Simulation summary

[HISS] Br2I4Rb2Tc(110) surface in C2/m, d_slab = 12.3 Å: work function = 6.1 eV
[HSE06] BiLa3S2(11-20) surface in P-3m1, d_slab = 8.6 Å: work function = 2.8 eV
[PBEsol] IrPt3(111) surface in Pm-3m, d_slab = 13.5 Å: work function = 5.8 eV
[r2SCAN+D3(BJ)-ATM] CaCuBi in P-62m, (10-10) surface, 12.4 Å film: work function = 2.5 eV
[PBEsol] MoRhP in Pnma, (010) surface, 7.8 Å film: work function = 4.8 eV
[SOGGA] BaIr2Sn2, film, in (010) orientation,, approximately 12 Å thick, indexed in the unit cell of the ordered structure: work function = 3.8 eV
[HISS] Al2NiSc, film, in (001) orientation,, ~13 Å thick: work function = 4.0 eV
[HSE06] Ni2PdZn3(110) surface in P4/mmm, d_slab = 5.9 Å (remark: doubtful): work function = 4.4 eV
[HISS] AlCaGa2(001) surface in Pnma, d_slab = 16.7 Å: work function = 3.8 eV
[HSE06] Al5Pd6(001) surface in Immm, d_slab = 6.4 Å: work function = 4.8 eV
[LDA] ordered Hf0.5Ti0.5Se1.25Te0.75 in Pm, nanosheet, 1-layer slab (remark: doubtful): work function = 5.2 eV
[r2SCAN] TaNb2Al9 in C2/m, (100) surface, 12.8 Å film: work function = 4.2 eV
[r2SCAN+rVV10] MgNi2Si2(100) surface in I4/mmm, d_slab = 11.4 Å: work function = 4.7 eV
[r2SCAN+SOC] Mo8V3(100) surface in C2/m, d_slab = 9.4 Å: work function = 4.3 eV
[r2SCAN] Ba4InO, (001) film, about 9 Å thick (on the ordered crystal's own axes), with Sr for the outermost Ba: work function = 2.3 eV
[HSE06] Ta10Nb, (001) film, about 7 Å thick ({510} on the underlying cubic axes), with W for the outermost Ta: work function = 3.8 eV
[r2SCAN+SOC] Ga2InTe4(101) surface in I-42m, d_slab = 16.3 Å: work function = 5.2 eV
[v2-sregTM] Ti4NbRu5 in P4/mmm, (110) surface, 8.7 Å film: work function = 4.6 eV
[r2SCAN] Ag5In2Sn2 in P-1, (010) surface, 15.2 Å film: work function = 4.1 eV
[vdW-DF-cx] MnFe2Ni in P3m1, (11-20) surface, 7.3 Å film: work function = 4.1 eV
[HISS] RuSc2Zn4(100) surface in P4/nmm, d_slab = 6.7 Å: work function = 4.1 eV
[PBEsol] C2CoSc, film, in (100) orientation,, ~12 Å thick: work function = 4.0 eV
[PBEsol] Mo2Nb(10-10) surface in P-3m1, d_slab = 3.9 Å: work function = 4.1 eV
[r2SCAN] MoS10Sn4 in C2/m, nanosheet, 2 monolayers (remark: doubtful: the cells may differ in a second way, such as a distortion that only some of them made, so their differences needn't come from the stated change): work function = 6.3 eV